First-principles data

- BaCaCdPAs (Cmc21), (010) surface, 8.6 Å film: DFT-HSE06 E_vac − E_VBM 2.53 eV
- titanium (P6/mmm), Ge(Ti) (14-fold site), 1 in 36: r2SCAN+D3(BJ)-ATM mean density of states in a window of roughly ±0.4 eV centred on EF 0.989 states/eV per atom
- AgRbH2Br4(010) slab (I222), 8.1 Å film: DFT-HSE06 conduction band minimum below the vacuum level 2.43 eV
- A15 Nb3Si (Pm-3n), Pb substituting for Si, 1 in 16: DFT-PBEsol mean density of states in a window of roughly ±0.4 eV centred on EF 1.038 states/eV per atom
- Cu2ZnSnS4 (I-4), Au substituting for Sn, 1 in 4: DFT-r2SCAN theoretical largest energy gap near the Fermi level 0.274 eV, theoretical energy gap between occupied and unoccupied states 0.000 eV
- Al2EuGe2(11-20) slab (P-3m1), 6.3 Å film: DFT-HSE06 WF 3.95 eV
- Ba2Zn2SiSn(11-20) slab (P-6m2), 4.5 Å film: PET-OMAD-S (machine-learned potential) surface energy σ 0.66 J/m²
- CuSe2Cl (P2_1/c), two-dimensional (2D) nanosheet, 3 layers: r2SCAN+D3(BJ)-ATM E_vac − E_VBM 5.71 eV
- SnAlTi4C2(11-20) slab (P-6m2), 6.2 Å film: DFT-r2SCAN surface energy σ 2.33 J/m²
- Cu3Au-type Pt3Ti, As(Pt), 1 in 24: r2SCAN+rVV10 mean density of states in a window of roughly ±0.4 eV centred on EF 0.787 states/eV per atom
- FeMnAs(110) slab (F-43m), 5.7 Å film: DFT-r2SCAN (remark: doubtful) surface energy σ 1.33 J/m²
- Cs3TeO3F3 (R3), N substituting for O, 1 in 9: DFT-PBEsol substitutional energy 4.99 eV